{"compound": "Ba4SiGe", "space_group": "R-3m, no. 166", "system": "(11-20) facet, 11.1-Å-thick slab", "method": "GAM", "work function [eV]": 2.53}
{"compound": "ZrNi5Si", "space_group": "P4/mmm, no. 123", "system": "neutral Si_i, pure-element reservoirs, 28-atom supercell", "method": "HSE", "remark": "doubtful: it includes the strain energy of another functional's geometry", "defect formation energy [eV]": -0.38}
{"compound": "Sc6SbAs3S2", "space_group": "P-1, no. 2", "system": "neutral As_Sc (next to 3 As and 3 S), pure-element reservoirs, 36-atom supercell", "method": "HSE", "remark": "doubtful: it includes the strain energy of another functional's geometry", "defect formation energy [eV]": 4.30}
{"compound": "InGa2B2As5", "space_group": "Cm", "system": "neutral In interstitial, 30-atom cell, from the pure elements", "method": "PET-OMat-S (machine-learned potential)", "defect formation energy [eV]": 1.23}
{"compound": "La3Rh2In3", "space_group": "P-62m, no. 189", "method": "r²SCAN", "ΔHf [eV atom⁻¹]": -0.72}
{"compound": "RhPCl2", "system": "As_P in a sheet, 1 out of 9", "method": "HSE", "calculated largest gap near EF [eV]": 3.058, "calculated E_gap (HOMO-LUMO) [eV]": 3.058}
{"compound": "Hf3ZrO8", "space_group": "P-42m, no. 111", "system": "neutral Hf_i, pure-element reservoirs, 24-atom supercell", "method": "HSE", "remark": "doubtful", "defect formation energy [eV]": 5.50}
{"compound": "La5AgZn4", "system": "(110) slab, thickness ≈ 8 Å, Au substituted for the outermost Ag", "method": "DFT-LDA", "density of states within about 0.2 eV of the Fermi energy [states/eV per atom]": 0.975}
{"compound": "Sn4S5Te3", "space_group": "P3m1, no. 156", "method": "DFT-LDA", "density of states within about 0.4 eV of the Fermi energy [states/eV per atom]": 0.294}
{"compound": "MgZn3S3Te", "space_group": "Pm, no. 6", "system": "Li_Zn (site 3 of 3), with 16.7% lithium", "method": "HSE", "remark": "doubtful", "calculated largest gap near EF [eV]": 1.531, "total spin moment per cell [Bohr magnetons]": 0.000, "largest local spin magnetic moment μ_spin [Bohr magnetons]": 0.000}
{"compound": "CsNa2Bi", "space_group": "Fm-3m", "method": "SevenNet-l3i5 (machine-learned potential)", "V/N [Å³ per atom]": 35.0}
{"compound": "MoPt5", "space_group": "P-62m, no. 189", "system": "(10-10) facet, 4.1-Å-thick slab", "method": "r²SCAN", "density of states within about 0.2 eV of the Fermi energy [states/eV per atom]": 1.546}
{"compound": "Pt4SeS3", "space_group": "Pm-3m, no. 221", "method": "DFT-LDA", "density of states within about 0.4 eV of the Fermi energy [states/eV per atom]": 0.498}
{"compound": "Co2NiPd", "space_group": "Pmm2, no. 25", "method": "GGA-PBEsol", "remark": "doubtful", "magnetocrystalline anisotropy energy E_MCA (positive favors an easy axis) [meV per atom]": 0.103, "volumetric magnetocrystalline anisotropy Kmc (positive for easy axis, negative for easy plane) [MJ/m³]": 1.427}
{"compound": "IrWO5", "space_group": "Amm2, no. 38", "system": "neutral V_O (next to 1 Ir and 1 W), pure-element reservoirs, 28-atom supercell", "method": "GGA-PBEsol", "defect formation energy [eV]": 3.58}
{"compound": "Nb5Te4", "space_group": "I4/m, no. 87", "system": "Mo_Nb (12-fold site), 1 out of 15", "method": "r²SCAN", "remark": "doubtful: the cells may differ in a second way, such as a distortion that only some of them made, so their differences needn't come from the stated change", "unit cell dimension a [angstrom]": 10.18, "length of lattice vector c [angstrom]": 4.157, "mean distance between the dopant and its 12 nearest neighbours [angstrom]": 2.868, "change in cell volume per atom [%]": 7.697}